Computed values

Within DFT-HSE06, Sc on Hf's site next to Ti on Hf's site in monoclinic HfO2 in P21/c (charge 0, spin 1/2, about C1 symmetry, nucleus: Sc with 7 O at 2.12 to 2.32 Å, part of the defect, 2.19 Å from the atom with the most spin) (remark: not checked against measurements; a lower, rearranged state exists) is found to have an eQV_zz/h at the ⁴⁵Sc nucleus of 15.1 MHz and an electric field gradient asymmetry parameter of 0.23.